Simulation summary

Nb2VSe8S (No. 11)
functional: r2SCAN+rVV10
volume: 21 Å³/atom

BiAlO3 (No. 55)
functional: optB86b-vdW
magnetization M: 0.0 μB per atom

AgFe2SnC2O4F12 (No. 12)
functional: r2SCAN+rVV10
remark: the magnetic order is undecided
magnetization M: 0.4 μB per atom

NiMoN2 (No. 194)
functional: r2SCAN meta-GGA
theoretical density: 8.05 g/cm³
energy of cohesion: 5.29 eV per atom
DOS at the Fermi level: 0.073 per eV per atom

Ca2Cu2S3 (No. 194)
functional: r2SCAN meta-GGA
theoretical density: 3.82 g/cm³
E_compound − E_competing phases: 39 meV/atom
energy of cohesion: 4.43 eV per atom

hexagonal YMnO3 (No. 185)
functional: r2SCAN+U
theoretical density: 5.12 g/cm³
E_compound − E_competing phases: -30 meV/atom
measured: density 5.14 g/cm³ (hexagonal, single crystal)

LiZn2ScS4 (No. 164)
functional: the RPA on the rivals' mixture (on r2SCAN's orbitals)
RPA energy relative to competing phases: 52 meV/atom

monoclinic ZnSiO3 pyroxene, spin-restricted
functional: r2SCAN+U+rVV10
shear modulus: 54.7 GPa
Young's modulus of elasticity: 139 GPa